Simulation summary

formula; case; functional; result
diamond (C); Be substitutional paired with a N substitutional, charge +1, spin 1, about C3v symmetry, nucleus: C with 4 C at 1.49 to 1.55 Å, 1.49 Å from the atom with the most spin, mean of 3 alike; DD-PBE0 on HSE06 geometries; "isotropic ¹³C hyperfine coupling a -4.58 MHz; axial ¹³C hyperfine coupling b (A∥ = a + 2b) 1.07 MHz; net spin on the atom (in its Voronoi cell) 0.008 electrons"
4H-SiC; Si-site Ga paired with Si-site Ga, 4H polytype, charge -1, spin 1/2, on the hexagonal site of Si and the hexagonal site of Si, about Cs symmetry, nucleus: C with 4 Si at 1.88 to 1.89 Å, 6.15 Å from the atom with the most spin, mean of 2 alike; HSE06; "isotropic ¹³C hyperfine coupling a 4.72 MHz; axial ¹³C hyperfine coupling b (A∥ = a + 2b) 2.45 MHz; net spin on the atom (in its Voronoi cell) 0.022 electrons; net s spin on the atom (in its PAW sphere) 0.001 electrons; net p spin on the atom (in its PAW sphere) 0.013 electrons"